| formula | symmetry | case | theory | result | experiment |
|---|---|---|---|---|---|
| Ni8B4H3 | P-42m | - | r2SCAN | V/N 7 Å³ per atom | - |
| ZrMgCu2O4 | P2/m | - | r2SCANh | net magnetic moment μ 0.0 μB per atom | - |
| Fe2O2F | C2/c | - | r2SCAN+rVV10 | site magnetic moment (max.) 3.47 μ_B; saturation magnetic polarisation J_s 0.00 T; energy by which FM order is favored over the best competing order -191 meV per magnetic atom | - |
| Ru3YB2 | P6/mmm | no spin | r2SCAN | shear modulus 112 GPa; elastic modulus 289 GPa | - |
| GaPN2 | I-42d | - | r2SCAN | V/N 12 Å³ per atom | - |
| LaBaI4 | C2/c | - | r2SCAN | net magnetic moment μ 0.0 μB per atom | - |
| Tl3CrCl5 | Cmcm | - | r2SCAN+U+rVV10 | V/N 27 Å³ per atom | - |
| TlTeF5 | Pm | - | PBEsol | net magnetic moment μ 0.0 μB per atom | - |
| RhLa2O4 | Cmce | - | r2SCAN | theoretical density 7.22 g/cm^3; energy relative to competing phases 195 meV per atom; E_coh per atom 6.22 eV/atom | - |
| IrMg | Pm-3m | - | r2SCAN | E_form -0.3 eV/atom | - |
| Al3Lu5O12 | Ia-3d | - | HSE06 | net magnetic moment μ 0.0 μB per atom | - |
| Al2O2ClF | Pmmn | - | r2SCAN+rVV10 | V/N 12 Å³ per atom | - |
| BaTe2 | I4/mmm | - | PBE | net magnetic moment μ 0.0 μB per atom | - |
| KCrIrAs2 | I-4m2 | - | r2SCAN | net magnetic moment μ 0.0 μB per atom | - |
| Cu2BaS2 | C2/m | - | r2SCAN | theoretical density 4.15 g/cm^3; E_coh per atom 4.24 eV/atom | - |
| TiScSi2 | Pmn2_1 | - | r2SCAN | theoretical density 3.78 g/cm^3; energy relative to competing phases 41 meV per atom; E_coh per atom 5.30 eV/atom; DOS at the Fermi level 0.61 per eV per atom | - |
| PbAg2KTe4 | I4mm | - | r2SCAN | net magnetic moment μ 0.0 μB per atom | - |
| La3Y2Pb3 | P63/mcm | - | r2SCAN | E_form -0.7 eV/atom | - |
| gypsum (CaSO4·2H2O) | - | - | an optimally tuned hybrid | calculated E_gap 10.1 eV | - |
| Tl4Pd3MgCs2 | R-3m | - | r2SCAN | E_form -0.3 eV/atom | - |
| MnBrCl | Pmn21 | - | r2SCAN+U+rVV10 | largest altermagnetic band splitting 0.27 eV; average altermagnetic (AM) splitting of opposite-spin bands 0.062 eV; energy of the lowest non-altermagnetic order relative to the lowest altermagnetic order 12.2 meV per magnetic atom | - |
| Lu2In2Hf3O12 | P-1 | - | r2SCAN | E_form -3.3 eV/atom | - |
| chalcopyrite GaCuS2 | - | - | r2SCAN | −ΔE_rxn for O2 uptake 3.98 eV per molecule; first-step O2 uptake by mass 6.1 % | - |
| VCa2O4 | I4/mmm | - | r2SCAN | E_form -3.1 eV/atom | - |
| HP-Bi2O3 | - | - | HSE06 | calculated minimum direct band gap 2.60 eV | Bi2O3 (β, tetragonal, P-421c): band gap 2.58 eV |
| BaCd2P2 | P-3m1 | - | r2SCAN+rVV10 | E_form -0.8 eV/atom | - |
| BeBaGe2Te6 | P1 | - | HSEsol | V/N 31 Å³ per atom | - |
| RbBe2PS | I4mm | - | G0W0 from r2SCAN | offset of the lowest direct bandgap above the fundamental bandgap in one-shot GW before excitonic corrections 0.08 eV | - |
| Be2BO3Br | C2 | - | r2SCAN | calculated minimum direct band gap 5.69 eV | - |
| BaCmF6 | C2 | - | r2SCAN | theoretical density 6.77 g/cm^3; energy relative to competing phases 0 meV per atom; E_coh per atom 5.14 eV/atom | - |
| Al2PtLa | Cmcm | - | PBE | E_form -0.9 eV/atom | - |
| FeAg2GeSe4 | Pmn2_1 | - | r2SCAN | E_form -0.3 eV/atom | FeAg2GeSe4 (phase not stated): formation enthalpy -221.1 kJ/mol, or -0.2864 eV/atom (298 K, second of two phase regions, EMF of galvanic cells) |